Simulation summary

When CuVO3 [I4/mmm] is calculated with r2SCAN+U, the formation energy is -1.69 eV per atom.